Simulation summary

Within r²SCAN, the manganese tin sulfide Mn2SnS4 (space group #65) is found to have a maximal altermagnetic spin-splitting energy of 0.33 eV, an average altermagnetic spin splitting of 0.079 eV and an energy of the lowest non-altermagnetic order relative to the lowest altermagnetic order of 0.6 meV per magnetic atom. Within r2SCAN+U, MnTaO3F (space group #76) is found to have a maximal altermagnetic spin-splitting energy of 0.29 eV and an average altermagnetic spin splitting of 0.075 eV. Mn2OSe (space group #115) was studied in r2SCAN+rVV10, where its maximal altermagnetic spin-splitting energy equals 0.88 eV, its average altermagnetic spin splitting equals 0.258 eV and its energy of the lowest non-altermagnetic order relative to the lowest altermagnetic order equals 22.6 meV per magnetic atom. Within r²SCAN, the sodium beryllium cobalt oxide Na2BeCoO4 (space group #7) is found to have a maximal altermagnetic spin-splitting energy of 0.15 eV, an average altermagnetic spin splitting of 0.027 eV and an energy of the lowest non-altermagnetic order relative to the lowest altermagnetic order of 2.5 meV per magnetic atom. perovskite calcium manganese oxide (space group #62) was studied in r2SCAN+U, where its maximal altermagnetic spin-splitting energy equals 0.16 eV, its average altermagnetic spin splitting equals 0.021 eV and its energy of the lowest non-altermagnetic order relative to the lowest altermagnetic order equals 0.5 meV per magnetic atom. Within r2SCAN+rVV10, the rubidium technetium fluoride RbTcF4 (space group #15) is found to have a maximal altermagnetic spin-splitting energy of 0.01 eV, an average altermagnetic spin splitting of 0.003 eV and an energy of the lowest non-altermagnetic order relative to the lowest altermagnetic order of 0.1 meV per magnetic atom. Within r2SCAN+U+rVV10, ZnMnCl4 (space group Fdd2) is found to have a maximal altermagnetic spin-splitting energy of 0.43 eV, an average altermagnetic spin splitting of 0.067 eV and an energy of the lowest non-altermagnetic order relative to the lowest altermagnetic order of 2.5 meV per magnetic atom. Within r2SCAN+U, the cadmium manganese chloride CdMnCl4 (space group #43) is found to have a maximal altermagnetic spin-splitting energy of 0.43 eV, an average altermagnetic spin splitting of 0.043 eV and an energy of the lowest non-altermagnetic order relative to the lowest altermagnetic order of 2.3 meV per magnetic atom. CoMnPN3 (space group #8) was studied in r2SCAN+rVV10, where its maximal altermagnetic spin-splitting energy equals 0.32 eV, its average altermagnetic spin splitting equals 0.057 eV and its energy of the lowest non-altermagnetic order relative to the lowest altermagnetic order equals 14.9 meV per magnetic atom. Within r2SCAN+U+rVV10, Cs2Cr2Cl5F (space group #9) is found to have a maximal altermagnetic spin-splitting energy of 0.20 eV, an average altermagnetic spin splitting of 0.044 eV and an energy of the lowest non-altermagnetic order relative to the lowest altermagnetic order of 7.5 meV per magnetic atom. Within r2SCAN+rVV10, the silver manganese chloride AgMnCl3 (space group #36) is found to have a maximal altermagnetic spin-splitting energy of 0.17 eV, an average altermagnetic spin splitting of 0.023 eV and an energy of the lowest non-altermagnetic order relative to the lowest altermagnetic order of 0.7 meV per magnetic atom. Within r²SCAN, the yttrium manganese iron oxide Y4MnFe3O12 (space group #14) is found to have a maximal altermagnetic spin-splitting energy of 0.47 eV, an average altermagnetic spin splitting of 0.175 eV and an energy of the lowest non-altermagnetic order relative to the lowest altermagnetic order of 11.3 meV per magnetic atom. Within r2SCAN+rVV10, CdMn2OSe2 (space group I-4m2) is found to have a maximal altermagnetic spin-splitting energy of 0.75 eV, an average altermagnetic spin splitting of 0.283 eV and an energy of the lowest non-altermagnetic order relative to the lowest altermagnetic order of 2.3 meV per magnetic atom. Within r²SCAN, the barium ruthenium oxide Ba2Ru2O7 (space group #5) is found to have a maximal altermagnetic spin-splitting energy of 0.14 eV, an average altermagnetic spin splitting of 0.038 eV and an energy of the lowest non-altermagnetic order relative to the lowest altermagnetic order of 3.6 meV per magnetic atom. Within r2SCAN+U, Ni2GaOF5 (space group #29) is found to have a maximal altermagnetic spin-splitting energy of 0.02 eV, an average altermagnetic spin splitting of 0.001 eV and an energy of the lowest non-altermagnetic order relative to the lowest altermagnetic order of 0.0 meV per magnetic atom. Within r2SCAN+U+rVV10, sodium manganese trichloride (space group #161) is found to have a maximal altermagnetic spin-splitting energy of 0.11 eV and an energy of the lowest non-altermagnetic order relative to the lowest altermagnetic order of 8.4 meV per magnetic atom. Within r2SCAN+U, FeCrI2F2 (space group #98) is found to have a maximal altermagnetic spin-splitting energy of 0.40 eV, an average altermagnetic spin splitting of 0.138 eV and an energy of the lowest non-altermagnetic order relative to the lowest altermagnetic order of 4.7 meV per magnetic atom. stannite-type CuMn2InSe4 (space group I-42m) was studied in r²SCAN, where its maximal altermagnetic spin-splitting energy equals 0.14 eV and its energy of the lowest non-altermagnetic order relative to the lowest altermagnetic order equals 5.5 meV per magnetic atom. Within r2SCAN+U, cobaltic fluoride (space group #74) is found to have a maximal altermagnetic spin-splitting energy of 0.23 eV, an average altermagnetic spin splitting of 0.035 eV and an energy of the lowest non-altermagnetic order relative to the lowest altermagnetic order of 22.5 meV per magnetic atom. Within r2SCAN+rVV10, manganese germanium phosphide chalcopyrite is found to have a maximal altermagnetic spin-splitting energy of 0.34 eV, an average altermagnetic spin splitting of 0.044 eV and an energy of the lowest non-altermagnetic order relative to the lowest altermagnetic order of 83.4 meV per magnetic atom. Within r2SCAN+U, the actinium bismuth iron oxide AcBiFe2O6 (space group #44) is found to have a maximal altermagnetic spin-splitting energy of 0.24 eV, an average altermagnetic spin splitting of 0.042 eV and an energy of the lowest non-altermagnetic order relative to the lowest altermagnetic order of 70.5 meV per magnetic atom. the lithium manganese phosphide LiMnP (space group #93) was studied in r²SCAN, where its maximal altermagnetic spin-splitting energy equals 0.29 eV, its average altermagnetic spin splitting equals 0.051 eV and its energy of the lowest non-altermagnetic order relative to the lowest altermagnetic order equals 34.8 meV per magnetic atom. Within r²SCAN, Ba2La2Cu2HgSiO10 (space group #42) is found to have a maximal altermagnetic spin-splitting energy of 0.24 eV, an average altermagnetic spin splitting of 0.074 eV and an energy of the lowest non-altermagnetic order relative to the lowest altermagnetic order of 15.2 meV per magnetic atom. the lanthanum beryllium chromium sulfide La3BeCrS7 (space group #173) was studied in r²SCAN, where its maximal altermagnetic spin-splitting energy equals 0.07 eV and its energy of the lowest non-altermagnetic order relative to the lowest altermagnetic order equals 0.1 meV per magnetic atom. Within r2SCAN+U, the lithium cobalt manganese fluoride LiCoMnF6 (space group #102) is found to have a maximal altermagnetic spin-splitting energy of 0.44 eV, an average altermagnetic spin splitting of 0.064 eV and an energy of the lowest non-altermagnetic order relative to the lowest altermagnetic order of 3.4 meV per magnetic atom. Within r²SCAN, the yttrium copper oxide Y2Cu2O5 (space group #33) is found to have a maximal altermagnetic spin-splitting energy of 0.03 eV, an average altermagnetic spin splitting of 0.003 eV and an energy of the lowest non-altermagnetic order relative to the lowest altermagnetic order of 0.4 meV per magnetic atom. kamiokite (Fe2Mo3O8) was studied in r2SCAN+U, where its maximal altermagnetic spin-splitting energy equals 0.04 eV, its average altermagnetic spin splitting equals 0.004 eV and its energy of the lowest non-altermagnetic order relative to the lowest altermagnetic order equals 0.0 meV per magnetic atom. the thallium copper fluoride TlCu2F5 (space group #15) was studied in r²SCAN, where its maximal altermagnetic spin-splitting energy equals 0.23 eV, its average altermagnetic spin splitting equals 0.053 eV and its energy of the lowest non-altermagnetic order relative to the lowest altermagnetic order equals 5.3 meV per magnetic atom. Within r²SCAN, Sr4Cu3GaO8 (space group I4/mmm) is found to have a maximal altermagnetic spin-splitting energy of 0.15 eV, an average altermagnetic spin splitting of 0.031 eV and an energy of the lowest non-altermagnetic order relative to the lowest altermagnetic order of 6.3 meV per magnetic atom. ZnCoGeS4 (space group #121) was studied in r²SCAN, where its maximal altermagnetic spin-splitting energy equals 0.64 eV, its average altermagnetic spin splitting equals 0.152 eV and its energy of the lowest non-altermagnetic order relative to the lowest altermagnetic order equals 0.3 meV per magnetic atom. Within r2SCAN+rVV10, the thallium copper nickel fluoride Tl2CuNiF6 (space group #127) is found to have a maximal altermagnetic spin-splitting energy of 0.17 eV, an average altermagnetic spin splitting of 0.017 eV and an energy of the lowest non-altermagnetic order relative to the lowest altermagnetic order of 8.3 meV per magnetic atom. Within r2SCAN+U+rVV10, the lithium manganese bromide Li2MnBr4 (space group #141) is found to have a maximal altermagnetic spin-splitting energy of 0.25 eV, an average altermagnetic spin splitting of 0.029 eV and an energy of the lowest non-altermagnetic order relative to the lowest altermagnetic order of 1.0 meV per magnetic atom.